Computed values

tetragonal WSi2 [I4/mmm]
functional: DFT (r2SCAN)
lowest principal value of ρe-ph at 300 K from the r2SCAN functional: 8.56 μΩ-cm
maximum-to-minimum directional resistivity ratio from the r²SCAN functional: 1.49
phonon-limited resistivity at 77 K from the Ziman formula (r2SCAN): 0.99 μΩ-cm
temperature coefficient of the phonon-limited resistivity at 300 K in r2SCAN: 0.420 % per K
electron transport lifetime τtr at 300 K (Drude model, r2SCAN): 60.2 fs
ħω_p (r²SCAN): 2.72 eV
measured: plasma energy = 1.7 eV (in the basal plane, optical)

Ta3Pt4 [I4/mmm]
functional: time-dependent r²SCAN
main EELS peak energy (TDDFT): 26.5 eV

BaLi4Pd2 [P4_2/mnm]
functional: isotropic Eliashberg theory in r²SCAN
isotropic Migdal–Eliashberg critical temperature: 0.0 K

(312) GaIrTi6 surface [Pm-3]
functional: DFT (LDA)
surface formation energy: 2.35 J/m²

GeSc4Te3 [Pm-3m], spin-orbit: if heavy
functional: Eliashberg theory (on r²SCAN's linear response, with PBEsol's spin-orbit correction)
isotropic Migdal–Eliashberg critical temperature: 0.1 K
superconducting transition temperature from anisotropic Eliashberg theory in r2SCAN, including any correction for spin-orbit coupling: 0.2 K
λ: 0.36
ω_log (r2SCAN, with any SOC correction): 15.4 meV
linear specific heat coefficient γel (r2SCAN, incl. any SOC correction): 10.78 mJ/(mol K²)
r2SCAN London penetration depth λL in the clean limit, including any SOC correction: 58 nm

samarium(III) sulfide [Pnma]
functional: HSE06+D3
volume: 21.8 A^3/atom

HfIn2S3 [P2_1/m]
functional: HSEsol
computed E_gap: 0.13 eV

ScTaPt6 [P4/mmm]
functional: DFT (r2SCAN)
volume: 15.7 A^3/atom

OsSn [P2_13]
functional: DFT (r2SCAN)
shear elastic modulus: 81 GPa
Young's modulus (Y): 212 GPa

Cu3NbO4 [I-42m]
functional: DFT (r2SCAN)
formation energy per atom: -1.36 eV per atom

Sb2Se2Te [R-3m]
functional: r²SCAN+rVV10
mass density: 6.07 g/cm³
energy above the lowest-energy combination of other phases: 47 meV/atom
cohesion energy: 2.89 eV per atom

KBa2Nb3O9 [P-3m1]
functional: r²SCAN with the coupling to phonons
linear specific heat coefficient γel (r2SCAN, incl. any SOC correction): 8.44 mJ/(mol K²)

FeLa3O6 [Cmc2_1]
functional: DFT (r2SCAN)
magnetic moment: 0.50 μ_B/atom

CdCu2Se4Si [I-42m], temperature: 600, bands: hse06, carriers: electrons, doping: 19
functional: AMSET without the carriers' screening of phonons (r²SCAN's bands fitted to HSE06's, with spin-orbit coupling)
μn at 600 K from AMSET: 209 cm²/(V s)
electron drift mobility along the second-best axis at T = 600 K from AMSET: 205 cm²/(V s)
ratio of POP to total scattering rate for electrons in the pristine crystal at T = 600 K: 94 %
polar optical phonon scattering rate of electrons in the pure crystal at 600 K: 48.7 per ps
electron mobility at n = 10¹⁹ cm⁻³ and 600 K (AMSET): 148 cm²/(V s)
electron conductivity σn at 600 K (10¹⁹ electrons/cm³, AMSET): 237 S/cm

CaUO4 [R-3m]
functional: r²SCAN with independent particles and HSE06's gap
V-number: 17.6
polarization-dependent absorption edge shift: 0.07 eV
IPA optical dielectric constant: 5.02

maricite-type AgMnO4V
functional: r²SCAN+U
minimum optical vibrational frequency: 47 1/cm

Ni2PdSi [P4/mmm]
functional: DFT (r2SCAN)
magnetic moment: 0.00 μ_B/atom

Ba2Rh2Sn [Immm]
functional: DFT (r2SCAN)
volume: 27.0 A^3/atom

BaLiSb [P6_3/mmc]
functional: hybrid DFT (HSE06)
computed E_gap: 1.29 eV

NaBiTe2 [R-3m]
functional: DFT (r2SCAN)
shear elastic modulus: 18 GPa
Young's modulus (Y): 45 GPa

BaGe2O5 [Pbam]
functional: r²SCAN with independent particles and HSE06's gap, where absorption reaches 1 per μm
remark: by direct transitions alone, 0.74 eV above the indirect gap
photon energy at α = 1 × 10⁴ cm⁻¹: 3.70 eV

SrWN3 [P1]
functional: HSE06 with spin-orbit coupling where it matters, at 300 K
HSE06 electron DOS mass: 2.06 m_e

GeN4SnZn2 [Pmn2_1]
functional: Boltzmann equation in r²SCAN
r2SCAN BTE coherent share of κ_lat at 300 K: 0.39 %
anisotropy factor κ_lat(max)/κ_lat(min) at T = 300 K from the BTE with the r2SCAN meta-GGA: 1.21
lowest principal lattice thermal conductivity at 300 K from the phonon Boltzmann equation with r2SCAN force constants: 39.21 W m-1 K-1
⟨Γ/ω⟩ (phonon BTE, r2SCAN, 300 K): 0.57 %
r2SCAN direction-averaged lattice thermal conductivity κL at 300 K: 44.68 W m-1 K-1

(31-1) ordered Ta0.5Nb0.5C surface [C2/m]
functional: DFT (r2SCAN)
surface formation energy: 1.64 J/m²

AgS2Sc [R3m]
functional: the RPA on two polymorphs (on r²SCAN's orbitals)
random-phase approximation (RPA) energy referenced to the alternative crystal structure: -2 meV/atom

Ga7Ge2 [P-31m]
functional: the RPA on the rivals' mixture (on r²SCAN's orbitals)
energy above the mixture of competing phases (RPA): 206 meV/atom

V3N2 [R-3c], (11-26) surface
functional: DFT (r2SCAN)
surface formation energy: 2.45 J/m²

Fe4Ir [I4/m]
functional: r²SCAN+rVV10
energy width of the hyperbolic regime: 0.00 eV
chroma √(a*² + b*²): 3
lightness L*: 79
redness (a*): 1
b* value: 3
lowest principal plasma energy: 4.73 eV

SbSc2Sn [R-3m]
functional: DFT (r2SCAN)
magnetic moment: 0.00 μ_B/atom

ilmenite-type silver bismuthate
functional: DFT (r2SCAN)
energy width of the hyperbolic regime: 0.00 eV
chroma √(a*² + b*²): 9
lightness L*: 56
redness (a*): 0.00
b* value: 9
solar absorptance αs (flat surface): 75 %

(010) IrNaO3 surface [Cmcm]
functional: DFT (r2SCAN)
electron work function: 2.28 eV

Co5GaMn4 [P4/mmm]
functional: DFT (r2SCAN)
intermediate-to-maximum principal plasma frequency ratio: 1
solar absorptance αs (flat surface): 44 %
T_vis (daylight, 10 nm thick film): 24 %
localised surface plasmon Q factor (−ε1/ε2) for 300 nm light: 0.27
optical reflectance for 300 nm light: 56 %
reflectance difference between polarizations at 300 nm: 0 points